DFT results

We ran Boltzmann equation in r2SCAN on the niobium iron carbide Nb$_3$Fe$_3$C (Fd-3m) (temperature: 300) and found that its average relative linewidth ⟨Γ/ω⟩ at 300 K from the r2SCAN phonon Boltzmann equation is 0.20 % and its Wigner coherence term as a fraction of the total lattice thermal conductivity at 300 K (r2SCAN, Boltzmann transport) is 2.00 %.

We ran Boltzmann equation in r2SCAN on the cesium tin germanide Cs$_4$SnGe$_8$ (Cm) (temperature: 300) and found that its average relative linewidth ⟨Γ/ω⟩ at 300 K from the r2SCAN phonon Boltzmann equation is 8.44 %.